Calculations on Li9BN4 (C2/m) with DFT-r2SCAN yield a volume of 10.0 Å³/atom. Calculations on tetragonal ScCrO2F2 (I4_1md) with DFT-HSE06 yield a theoretical least direct gap of 4.13 eV. With r²SCAN+rVV10, we obtain for hexagonal RbAuTe (P6_3/mmc) a shear modulus of 18 GPa and a Young's modulus of 45 GPa. Calculations on orthorhombic Co(OH)2 (Fdd2) with DFT-r2SCAN yield a volume of 9.1 Å³/atom. With DFT-r2SCAN, we obtain for monoclinic V5Cr2C5 (C2/m) a largest atomic moment of 2.01 μB, a magnetisation of 0.00 T, a size of the spin polarisation at Fermi level of 0.0 % and a lead of parallel spins over the best other order of -189 meV per magnetic atom. With r²SCAN with independent particles and HSE06's gap, at long wavelengths, we obtain for trigonal BiMg2GaS5 (P3m1) (gap: HSE06, wavelength: 500, thickness: 500) a long-wave refractive index by independent particles of 2.60 and a long-wave birefringence by independent particles of 0.020. With DFT-PBEsol, we obtain for hexagonal KCr4S8 (P-6m2) a theoretical band gap of 0.08 eV. With DFT-r2SCAN, we obtain for tetragonal Np2Ir2Si (I4/mmm) a largest atomic moment of 2.56 μB, a magnetisation of 0.00 T, a size of the spin polarisation at Fermi level of 0.0 % and a lead of parallel spins over the best other order of -100 meV per magnetic atom. Calculations on rhombohedral Gd2RhAl6Si4 (R-3m) with DFT-r2SCAN (remark: the magnetic order is undecided) yield a largest atomic moment of 7.07 μB, a magnetisation of 0.66 T, a size of the spin polarisation at Fermi level of 14 % and a lead of parallel spins over the best other order of 2 meV per magnetic atom. With r²SCAN+U, with Eu³⁺ and U = 5 eV, we obtain for monoclinic Eu(OH)Br2 (P2_1/m) (U: 5, valence: 3) a band gap with the 4f electrons by r2SCAN+U of 0.37 eV. Calculations on tetragonal MnRhSbO6 (P4_2nm) with r²SCAN+U (remark: the magnetic order is undecided) yield a net magnetic moment of 0.33 μB/atom. Calculations on tetragonal KBiF6 (P4_2/mcm) with DFT-PBE yield a formation energy of -2.21 eV/atom. Calculations on RbNaFe2O4 (Ama2) with DFT-PBE yield a volume of 16.2 Å³/atom. Calculations on triclinic NaFe11O16 (P1) with r²SCAN+U yield a density of 4.90 g/cm³. Calculations on Tl8Co3Cl14 (Ima2) with r²SCAN+U+rVV10 yield a formation energy of -1.11 eV/atom. Calculations on Na2PdP (P63/mmc) with the learned potential PET-MAD, at its own relaxed structure and not DFT's yield a volume in a learned potential, at its own relaxed structure of 18.70 Å³ per atom, a formation energy in a learned potential, at its own relaxed structures of -0.470 eV per atom and an energy above rivals in a learned potential, at its own relaxed structures of 56 meV per atom.